Computed values

Formula	Space group	Case	Method	Mean initial-state C 1s core-level binding energy [eV]	Site-to-site spread (max − min) of C 1s binding energies in the initial-state approximation [eV]
Re$_{10}$W$_{2}$C$_{7}$	P6$_{3}$/mmc	element: C	r2SCAN, initial state alone	284.49	0.97